Calculated properties

Q: What does PBEsol give for F diffusion along the [1-210] symmetric tilt boundary with a (10-12) boundary plane in hcp Ru (remark: the same calculation in r2SCAN missed its lab check)?
A: The Em of the substitutional F–Ru vacancy pair along [1-210] is 2.22 eV, the Em of the substitutional F–Ru vacancy pair along [10-1-1] is 2.94 eV, the activation energy for migration of interstitial F along [1-210] is 0.61 eV and the activation energy for migration of interstitial F along [10-1-1] is 2.72 eV.